{"formula": "ScHf2N2", "sg": "Immm", "xc": "Ziman's formula (on r2SCAN's electron-phonon coupling, with PBEsol's spin-orbit correction)", "(1/ρ)(dρ/dT) of the phonon-limited resistivity at room temperature in r2SCAN with any SOC correction [% per K]": 0.422}
{"formula": "Ni2CuB", "sg": "C2/m", "xc": "r²SCAN", "ρ_calc [g/cm³]": 8.38, "energy relative to competing phases [meV per atom]": 43, "cohesive energy [eV per atom]": 5.02, "DOS at the Fermi level [per eV per atom]": 0.40}
{"formula": "Nb4V2Si5", "sg": "No. 72", "xc": "r2SCAN, with independent particles", "Im(ñ) of the film at 365 nm": 2.61, "film refractive index at 365 nm": 2.92}
{"formula": "SrCa(O2)2", "sg": "C2", "xc": "r²SCAN", "ρ_calc [g/cm³]": 3.84, "energy relative to competing phases [meV per atom]": 17}
{"formula": "Ag2InBSe4", "sg": "I-4", "xc": "HSE06 with spin-orbit coupling where it matters, at 300 K", "HSE06 electron DOS mass [m_0]": 0.13}
{"formula": "BaCd", "sg": "Pm-3m", "case": "(221) surface", "xc": "r2SCAN+rVV10", "specific surface energy [J/m^2]": 0.63}
{"formula": "TiV2C2", "sg": "No. 166", "case": "spin-orbit: if heavy", "xc": "r²SCAN", "minimum over directions of the phonon-limited resistivity ρ at room temperature (r2SCAN, with SOC correction if any) [micro-ohm cm]": 16.70, "ρ_max/ρ_min over directions (r2SCAN, SOC-corrected where applicable)": 1.19, "phonon contribution to the resistivity at 77 K from Ziman's formula with the r2SCAN functional and any spin-orbit coupling (SOC) correction [micro-ohm cm]": 1.05, "phonon-limited (1/ρ)(dρ/dT) at room temperature [% per K]": 0.483, "τ_Drude (300 K, r2SCAN, SOC-corrected where applicable) [fs]": 25.9, "ω_p (r2SCAN + SOC correction, if any) [eV]": 3.27}
{"formula": "ordered Mg0.5Zn0.5S", "sg": "No. 122", "xc": "HSE", "computed minimum direct energy gap [eV]": 3.98}